Computed values

| Crystal | Symmetry | System | Theory | Remark | Substitution energy [eV] |
|---|---|---|---|---|---|
| La$_2$Sc$_3$ | R$\bar{3}$m | lutetium-for-scandium substitution (next to 3 La and 9 Sc), 1 in 21 | HSE06 | doubtful: it includes the strain energy of another functional's geometry | -0.07 |
| WAl$_5$ | P6$_3$22 | antimony-for-aluminum substitution (site 1 of 3), 1 in 30 | vdW-DF-C09 | doubtful: it includes the strain energy of another functional's geometry | 1.92 |
| SrMg$_2$Pt | R3m | iron-for-platinum substitution, 1 in 8 | HSE06 | - | 3.29 |
| Ca$_9$Sn$_3$O$_2$ | P$\bar{3}$m1 | indium-for-tin substitution (site 2 of 2), 1 in 6 | r²SCAN+rVV10 | - | 1.15 |
| FePtPdCu | I$\bar{4}$m2 | lead-for-palladium substitution, 1 in 8 | PBEsol | - | 1.56 |
| Pt2CuAl | P4/mmm | Cd substituting for Cu, 1 in 8 | r2SCAN | - | 0.55 |
| Sr8Sb5Te | I-4 | Ge substituting for Sb (site 1 of 2), 1 in 10 | N12 | - | 1.64 |
| Ga$_3$AlN$_3$As | Cm | indium-for-aluminum substitution (site 1 of 2), 1 in 4 | r2SCAN | - | 2.35 |
| InGa$_2$ | Fd$\bar{3}$m | mercury-for-indium substitution, 1 in 8 | HSE06 | doubtful | 0.02 |
| fluorite-type PtAl$_2$ | Fm$\bar{3}$m | zinc-for-aluminum substitution, 1 in 16 | BEEF-vdW | - | 0.74 |
| MgCo$_6$AsP$_3$ | P$\bar{6}$m2 | manganese-for-cobalt substitution (4-fold site), 1 in 18 | r2SCAN | doubtful: the reference from which the result counts may be unsound | 0.59 |
| La$_4$NS$_3$Cl$_3$ | P6$_3$mc | arsenic-for-nitrogen substitution, 1 in 4 | LDA | doubtful: it includes the strain energy of another functional's geometry | 4.48 |
| Co$_6$SiGe$_2$ | P$\bar{6}$2m | aluminum-for-germanium substitution, 1 in 6 | PBEsol | - | -0.22 |
| Lu$_4$B$_3$C$_4$ | P2/m | nitrogen-for-carbon substitution (site 2 of 2), 1 in 16 | PET-OMat-S (machine-learned potential) | - | -2.55 |
| La2Au7Al3 | P2/m | Pb substituting for Al (next to 2 Al and 6 Au), 1 in 6 | vdW-DF-C09 | doubtful: it includes the strain energy of another functional's geometry | 1.19 |
| La$_2$Au$_3$AgSi$_4$ | P$\bar{4}$m2 | palladium-for-gold substitution (5-fold site), 1 in 12 | r²SCAN+SOC | doubtful: it includes the strain energy of another functional's geometry | -0.73 |